With DFT-HSE06, we obtain for HfZr$_2$N [C2, no. 5] (ε_[100] = -1%, uniaxial) a density of states within about 0.2 eV of the Fermi level of 0.234 states/eV per atom, an energy relative to the unstrained cell of 1.142 meV/atom and a uniaxial stress, positive in tension of -1.982 GPa.